DFT results

Task: estimate the r2SCAN result for a Zn atom (bonded to 4 O; to 5 O without the defect; 2.96 Å from the defect) at interstitial H (charge -1; as H on metal; nearest metals Zn at 1.7 Å, Ga at 1.7 Å, Zn at 2.7 Å, Zn at 3.0 Å and Zn at 3.1 Å) in amorphous Ga-Zn oxide (Ga:Zn = 1:2) (remark: such values missed their lab check; a learned potential made the glass; usually not the lowest form at this charge; the sign means little, as η is near 1).
Answer: ⁶⁷Zn NQCC (C_Q) -8.1 MHz and electric-field-gradient (EFG) asymmetry η 0.95

Task: estimate the r2SCAN result for a Zn atom (bonded to 4 O; to 3 O without the defect; 3.12 Å from the defect) at an O vacancy (charge +2; the missing O was bonded to 1 In and 2 Zn; nearest metals In at 2.1 Å, Zn at 2.3 Å, Zn at 2.4 Å, Zn at 3.1 Å and Zn at 3.1 Å) in a-In-Zn-O (cation ratio In:Zn = 1:5) (remark: such values missed their lab check; a learned potential made the glass).
Answer: ⁶⁷Zn NQCC (C_Q) 37.6 MHz and electric-field-gradient (EFG) asymmetry η 0.24

Q: What does HSE06 on r²SCAN geometries give for a Zn atom (bonded to 4 O; 3.70 Å from the defect) at an O vacancy holding one H (charge -1; as H on metal; the missing O was bonded to 1 In, 1 Ga and 2 Zn; nearest metals Zn at 1.6 Å, Ga at 1.7 Å, Zn at 2.0 Å, In at 2.6 Å and Zn at 3.2 Å) in amorphous phase of In-Ga-Zn-O with 4:2:3 cation stoichiometry (remark: such values missed their lab check; a learned potential made the glass; it may ionize in a larger cell; metals trap two of the electrons, and in HSE06 such forms are almost never as stable as charge +1)?
A: The ⁶⁷Zn NQCC (C_Q) is 24.0 MHz.

Q: What does HSE06 on r²SCAN geometries give for a Zn atom (bonded to 4 O; 3.97 Å from the defect) at an O vacancy holding one H (charge -1; as H on metal; the missing O was bonded to 2 In, 1 Ga and 1 Zn; nearest metals In at 1.8 Å, In at 2.2 Å, Ga at 2.4 Å, Zn at 2.8 Å and Zn at 3.4 Å) in amorphous phase of In-Ga-Zn-O with 2:1:3 cation stoichiometry (remark: such values missed their lab check; a learned potential made the glass; it may ionize in a larger cell; metals trap two of the electrons, and in HSE06 such forms are almost never as stable as charge +1; includes a lasting rearrangement of the glass)?
A: The ⁶⁷Zn NQCC (C_Q) is -22.1 MHz.

Task: estimate the r2SCAN result for a Zn atom (bonded to 4 O; 3.77 Å from the defect) at an O vacancy (charge +2; the missing O was bonded to 1 In and 3 Zn; nearest metals Zn at 2.1 Å, Zn at 2.1 Å, In at 2.5 Å, Zn at 2.8 Å and In at 3.3 Å) in a-In-Zn-O (cation ratio In:Zn = 1:3) (remark: such values missed their lab check; a learned potential made the glass).
Answer: ⁶⁷Zn NQCC (C_Q) -25.6 MHz and electric-field-gradient (EFG) asymmetry η 0.89

Q: What does r2SCAN give for a Zn atom (bonded to 4 O; 3.41 Å from the defect) at interstitial H (charge +1; as a hydroxyl; nearest metals Zn at 2.4 Å, Zn at 2.5 Å, Ga at 2.6 Å, Zn at 2.7 Å and Ga at 3.0 Å) in a-Ga-Zn-O (cation ratio Ga:Zn = 2:1) (remark: such values missed their lab check; a learned potential made the glass; includes a lasting rearrangement of the glass)?
A: The ⁶⁷Zn NQCC (C_Q) is -27.1 MHz and the electric-field-gradient (EFG) asymmetry η is 0.44.

Task: estimate the HSE06 on r²SCAN geometries result for a Zn atom (neighbours O at 1.94, 2.02 and 2.03 Å; H at 1.64 Å; nearest metal Zn at 2.62 Å; 1.64 Å from the defect) at an O vacancy with one H 3.9 Å away (charge -1; as H on metal; the missing O was bonded to 1 In and 3 Zn; the metals nearest to the vacant site are In at 1.7 Å, Zn at 1.8 Å, In at 2.4 Å, In at 2.5 Å and Zn at 3.2 Å) in a-In-Zn-O (cation ratio In:Zn = 1:2) (remark: such values missed their lab check; a learned potential made the glass; it may ionize in a larger cell; metals trap two of the electrons, and in HSE06 such forms are almost never as stable as charge +1; includes a lasting rearrangement of the glass).
Answer: ⁶⁷Zn NQCC (C_Q) -17.6 MHz and electric-field-gradient (EFG) asymmetry η 0.85

Q: What does r2SCAN give for a Zn atom (bonded to 5 O; 3.54 Å from the defect) at interstitial H (charge -1; as H on metal; nearest metals Zn at 1.7 Å, In at 1.9 Å, Zn at 2.2 Å, Zn at 3.3 Å and Zn at 3.3 Å) in amorphous In-Ga-Zn oxide (In:Ga:Zn = 5:1:6) (remark: such values missed their lab check; a learned potential made the glass; usually not the lowest form at this charge)?
A: The ⁶⁷Zn NQCC (C_Q) is -9.0 MHz and the electric-field-gradient (EFG) asymmetry η is 0.83.

Q: What does r2SCAN give for a Zn atom (neighbours O at 1.92, 1.96 and 1.99 Å; H at 1.61 Å; nearest metal Zn at 2.84 Å; 1.61 Å from the defect) at an O vacancy holding two H (charge 0; as two H on metals; the missing O was bonded to 4 Zn; nearest metals Zn at 1.6 Å, Zn at 2.1 Å, Zn at 2.1 Å, Zn at 2.7 Å and Zn at 3.5 Å) in a-Ga-Zn-O (cation ratio Ga:Zn = 1:5) (remark: such values missed their lab check; a learned potential made the glass; includes a lasting rearrangement of the glass)?
A: The ⁶⁷Zn NQCC (C_Q) is 14.5 MHz and the electric-field-gradient (EFG) asymmetry η is 0.60.

Task: estimate the r2SCAN result for a Zn atom (bonded to 4 O; 3.28 Å from the defect) at an O vacancy holding two H (charge +2; as one H on metal and a hydroxyl; the missing O was bonded to 2 In and 1 Zn; nearest metals In at 1.8 Å, Zn at 2.5 Å, Zn at 2.7 Å, In at 2.8 Å and Zn at 3.2 Å) in amorphous phase of In-Ga-Zn-O with 2:1:2 cation stoichiometry (remark: such values missed their lab check; a learned potential made the glass; the structure isn't a minimum in HSE06; includes a lasting rearrangement of the glass; the sign means little, as η is near 1).
Answer: ⁶⁷Zn NQCC (C_Q) 10.8 MHz and electric-field-gradient (EFG) asymmetry η 1

Q: What does r2SCAN give for a Zn atom (bonded to 4 O; 2.75 Å from the defect) at interstitial H (charge -1; as a hydroxyl; nearest metals Ga at 2.6 Å, In at 2.7 Å, In at 2.7 Å, Zn at 2.8 Å and Zn at 2.8 Å) in amorphous phase of In-Ga-Zn-O with 3:1:2 cation stoichiometry (remark: such values missed their lab check; a learned potential made the glass; metals trap two of the electrons, and in HSE06 such forms are almost never as stable as charge +1; includes a lasting rearrangement of the glass)?
A: The ⁶⁷Zn NQCC (C_Q) is 27.2 MHz and the electric-field-gradient (EFG) asymmetry η is 0.40.

Task: estimate the r2SCAN result for a Zn atom (bonded to 4 O; 2.78 Å from the defect) at interstitial H (charge -1; as a hydroxyl; nearest metals Zn at 2.5 Å, In at 2.6 Å, In at 2.8 Å, Zn at 2.8 Å and In at 3.5 Å) in a-In-Zn-O (cation ratio In:Zn = 1:1) (remark: such values missed their lab check; a learned potential made the glass; it may ionize in a larger cell; metals trap two of the electrons, and in HSE06 such forms are almost never as stable as charge +1; includes a lasting rearrangement of the glass).
Answer: ⁶⁷Zn NQCC (C_Q) -22.4 MHz and electric-field-gradient (EFG) asymmetry η 0.50

Q: What does r2SCAN give for a Zn atom (bonded to 4 O; 3.78 Å from the defect) at interstitial H (charge +1; as a hydroxyl; nearest metals Ga at 2.4 Å, Zn at 2.5 Å, Ga at 2.6 Å, Zn at 3.1 Å and Zn at 3.1 Å) in amorphous Ga-Zn oxide (Ga:Zn = 1:1) (remark: such values missed their lab check; a learned potential made the glass; includes a lasting rearrangement of the glass)?
A: The ⁶⁷Zn NQCC (C_Q) is 23.6 MHz and the electric-field-gradient (EFG) asymmetry η is 0.24.

Q: What does r2SCAN give for a Zn atom (neighbours O at 1.98, 1.98 and 1.99 Å; H at 1.59 Å; nearest metal Zn at 2.95 Å; 1.59 Å from the defect) at an O vacancy holding one H (charge -1; as H on metal; the missing O was bonded to 1 Ga and 2 Zn; nearest metals Zn at 1.4 Å, Ga at 1.8 Å, Zn at 2.0 Å, Zn at 3.4 Å and In at 3.6 Å) in amorphous In-Ga-Zn oxide (In:Ga:Zn = 1:1:4) (remark: such values missed their lab check; a learned potential made the glass; it may ionize in a larger cell; metals trap two of the electrons, and in HSE06 such forms are almost never as stable as charge +1)?
A: The ⁶⁷Zn NQCC (C_Q) is -18.3 MHz and the electric-field-gradient (EFG) asymmetry η is 0.68.

Task: estimate the LAK on r²SCAN geometries result for a Zn atom (bonded to 4 O; 3.96 Å from the defect) at an O vacancy (charge +2; the missing O was bonded to 3 In; nearest metals In at 2.0 Å, In at 2.5 Å, In at 3.4 Å, In at 3.5 Å and In at 3.7 Å) in a-In-Zn-O (cation ratio In:Zn = 2:1) (remark: such values missed their lab check; a learned potential made the glass).
Answer: ⁶⁷Zn NQCC (C_Q) 21.7 MHz

Task: estimate the LAK on r²SCAN geometries result for a Zn atom (bonded to 4 O; 3.26 Å from the defect) at interstitial H (charge +1; as a hydroxyl; nearest metals Zn at 2.2 Å, Zn at 2.4 Å, Ga at 2.4 Å, In at 2.7 Å and Zn at 2.8 Å) in amorphous In-Ga-Zn oxide (In:Ga:Zn = 1:3:6) (remark: such values missed their lab check; a learned potential made the glass).
Answer: ⁶⁷Zn NQCC (C_Q) 22.7 MHz

Q: What does r2SCAN give for a Zn atom (bonded to 4 O; to 5 O without the defect; 3.54 Å from the defect) at interstitial H (charge -1; as H on metal; nearest metals Zn at 1.6 Å, In at 1.9 Å, In at 2.8 Å, Ga at 3.1 Å and In at 3.4 Å) in amorphous phase of In-Ga-Zn-O with 3:2:1 cation stoichiometry (remark: such values missed their lab check; a learned potential made the glass; usually not the lowest form at this charge; includes a lasting rearrangement of the glass)?
A: The ⁶⁷Zn NQCC (C_Q) is 20.3 MHz and the electric-field-gradient (EFG) asymmetry η is 0.85.

Q: What does LAK on r²SCAN geometries give for a Zn atom (bonded to 4 O at 1.96 to 2.08 Å) in amorphous phase of In-Ga-Zn-O with 5:1:3 cation stoichiometry (defect-free, quenched sample 5) (remark: such values missed their lab check; a learned potential made the glass)?
A: The ⁶⁷Zn NQCC (C_Q) is -9.1 MHz.

Task: estimate the LAK on r²SCAN geometries result for a Zn atom (bonded to 4 O at 1.92 to 2.05 Å) in amorphous In-Ga-Zn oxide (In:Ga:Zn = 1:1:2) (defect-free, quenched sample 8) (remark: such values missed their lab check; a learned potential made the glass).
Answer: ⁶⁷Zn NQCC (C_Q) -24.2 MHz

Task: estimate the HSE06 on r²SCAN geometries result for a Zn atom (bonded to 4 O; 2.79 Å from the defect) at interstitial H (charge -1; as H on metal; nearest metals Ga at 1.8 Å, Zn at 1.8 Å, Zn at 2.8 Å, In at 2.9 Å and Ga at 3.1 Å) in amorphous phase of In-Ga-Zn-O with 1:3:2 cation stoichiometry (remark: such values missed their lab check; a learned potential made the glass; usually not the lowest form at this charge).
Answer: ⁶⁷Zn NQCC (C_Q) -17.2 MHz

Q: What does LAK on r²SCAN geometries give for a Zn atom (bonded to 5 O at 1.97 to 2.19 Å) in amorphous phase of In-Ga-Zn-O with 1:2:1 cation stoichiometry (defect-free, quenched sample 5) (remark: such values missed their lab check; a learned potential made the glass)?
A: The ⁶⁷Zn NQCC (C_Q) is 14.3 MHz.

Task: estimate the LAK on r²SCAN geometries result for a Zn atom (neighbours O at 1.90, 1.92 and 1.95 Å; H at 1.74 Å; nearest metal In at 2.84 Å; 1.74 Å from the defect) at interstitial H (charge -1; as H on metal; nearest metals Zn at 1.7 Å, In at 2.2 Å, In at 2.4 Å, Zn at 3.1 Å and In at 3.1 Å) in a-In-Zn-O (cation ratio In:Zn = 5:1) (remark: such values missed their lab check; a learned potential made the glass; usually not the lowest form at this charge; includes a lasting rearrangement of the glass; the sign means little, as η is near 1).
Answer: ⁶⁷Zn NQCC (C_Q) -19.6 MHz and electric-field-gradient (EFG) asymmetry η 0.97

Q: What does LAK on r²SCAN geometries give for a Zn atom (bonded to 5 O at 1.94 to 2.39 Å) in amorphous phase of In-Ga-Zn-O with 1:4:1 cation stoichiometry (defect-free, quenched sample 8) (remark: such values missed their lab check; a learned potential made the glass)?
A: The ⁶⁷Zn NQCC (C_Q) is -17.9 MHz.

Q: What does r2SCAN give for a Zn atom (bonded to 4 O; 3.81 Å from the defect) at an O vacancy holding one H (charge -1; as H on metal; the missing O was bonded to 2 In and 2 Zn; nearest metals Zn at 1.8 Å, Zn at 2.0 Å, In at 2.1 Å, In at 2.6 Å and Zn at 3.8 Å) in InGaZnO4 with an amorphous structure (remark: such values missed their lab check; a learned potential made the glass; it may ionize in a larger cell; metals trap two of the electrons, and in HSE06 such forms are almost never as stable as charge +1)?
A: The ⁶⁷Zn NQCC (C_Q) is 31.3 MHz and the electric-field-gradient (EFG) asymmetry η is 0.33.